germanium-doped wurtzite AlN (6.25% of the cation sites) with 2.08% compensating cation vacancies, zero pressure, one Al44Ge3N48 SQS; DFT-PBEsol (remark: the same calculation in r2SCAN+rVV10 missed its lab check); ε_∞ perpendicular to c: 4.63; ε_zz^∞ (z ∥ c): 4.86
wurtzite GaN with Be on 16.7% of the cation sites and Sn on 16.7% of the cation sites, stress-free, one quasi-random Ga32Be8Sn8N48 cell; DFT-HSE06 (remark: the same calculation in r2SCAN+rVV10 missed its lab check); ε_∞ perpendicular to c: 5.34; ε_zz^∞ (z ∥ c): 5.52
wurtzite GaN doped with 16.7% Gd on the cation sites, (0001) growth plane, +1% biaxial strain, disorder represented by a single quasi-random Ga40Gd8N48 supercell; r²SCAN+rVV10 (remark: this method missed its lab check); ε_∞ perpendicular to c: 5.95; ε_zz^∞ (z ∥ c): 5.99
wurtzite AlN alloyed with Zn and Si at 16.7% and 16.7% of the cation sites, respectively, (0001) growth plane, +1% biaxial strain, disorder represented by a single quasi-random Al32Zn8Si8N48 supercell; DFT-r2SCAN (remark: the same calculation in r2SCAN+rVV10 missed its lab check); ε_∞ perpendicular to c: 4.48; ε_zz^∞ (z ∥ c): 4.63